* breaking of the Ge-Si bond in a cluster model of SiGe, Ge(GeH₃)(SiH₃)(OH)-SiH₃, on reaction with HF₂⁻ in the aqueous phase, 3 additional explicit water molecules, 1 M etchant, direct pathway without adduct formation: LC-ωPBE-D3(BJ)/SMD//B3LYP-D4 (remark: this method missed its lab check; no saddle was found, so a constrained structure stands in for it) Gibbs energy at 25 °C of transition state 1 (Ge–F formation with Ge–Si scission) with respect to the infinitely separated reactants 163.2 kJ/mol
* free-standing (010) slab of monoclinic (P21/c) HfO₂ with 6 cation layers, replacement of 3 O by 2 N at an areal density of 1 per 26 Å² on each face: r2SCAN+rVV10 (remark: not checked against measurements) average bond length in cation layer 1 from the surface (averaged over both surfaces) 2.058 Å, average bond length in cation layer 2 from the surface (averaged over both surfaces) 2.134 Å, average bond length in cation layer 3 from the surface (averaged over both surfaces) 2.124 Å